Calculations on Ta(N(CH3)2)2N adsorbed on N-terminated ε-TaN(10-11) with rev-vdW-DF2 yield a d(Ta_ads–N_surf), shortest of 2.26 Å, a minimum Ta(ads)-Ta(surf) bond distance of 2.75 Å, a d(N_ads–Ta_surf), shortest of 2.06 Å, a d_max(Ta-N) within the adsorbate of 2.20 Å and a d_max(C-N) within the adsorbate of 1.49 Å.